[GGA-PBEsol] orthorhombic VTa2NiSi4 (Pmm2, no. 25), external pressure of 3 GPa: lattice constant a = 3.277 Å, lattice constant b = 7.418 Å, lattice constant c = 4.498 Å, density = 8.867 g/cm³, mean distance to the nearest neighbour = 2.467 Å, mean distance from the V site to its 10 nearest neighbours = 2.632 Å
[r²SCAN] PtSi (C2/m): density = 11.76 g/cm³, mean distance to the nearest neighbour = 2.397 Å, lattice constant a = 13.51 Å, lattice constant b = 3.569 Å, lattice constant c = 5.591 Å, β of the conventional cell = 110.8 °; vs expt.: PtSi (Pnma): density = 12.4 g/cm³ (300 K)
[GGA-PBEsol] Hf4WMn5 (P4/mmm): lowest optical phonon at the zone centre (negative if imaginary) = 45.46 cm⁻¹
[MACE-MPA-0 (machine-learned potential)] cubic PtCuGaCd (F-43m, no. 216) (remark: without LO-TO splitting): top optical phonon = 157 cm-1